Computed values

NiAl intermetallic in Pm$\bar{3}$m, #221, vacancy-mediated migration of Sn, on Al's site, paired with a vacancy of Al, rich limits set by the pure elements or spontaneous vacancies, ignoring other compounds by optB86b-vdW on r2SCAN geometries (remark: the same calculation in r2SCAN missed its lab check; an upper bound; diffusion in real samples may be far faster) -> activation energy for diffusion including vacancy formation in the nickel-rich limit 2.34 eV, activation energy for diffusion including vacancy formation in the aluminum-rich limit 3.41 eV